Simulation summary

bare amorphous Al2O3 substrate, surface Al atom (bonded to 3 O, and to Cl of the adsorbate; 0.2 Å below the adsorbate-free surface's top heavy atom) beside reacted HfCl4 (split into Cl3Hf (on Al and O) and Cl (on Al)), surface concentration Γ = 0.90 nm⁻² by PBEsol ΔSCF on r²SCAN+rVV10 geometries (remark: its lab check passed, but had no case like this; one small patch, and a learned potential made the glass; other products may be lower) => aluminum 2p3/2 core-electron binding energy shift (ΔCEBE) from the same level in the substrate 0.54 eV